DD-RSH-CAM run on polar orthorhombic ZrO2, Pd substituting for Zr finished: nearest-neighbour Pd–O distance, charge state -1 = 2.02 Å, off-center distance of the Pd dopant, charge state -1 = 0.29 Å, nearest-neighbour Pd–O distance, charge state -2 = 2.17 Å, off-center distance of the Pd dopant, charge state -2 = 0.24 Å, nearest-neighbour Pd–O distance, charge state -3 = 2.14 Å, off-center distance of the Pd dopant, charge state -3 = 0.35 Å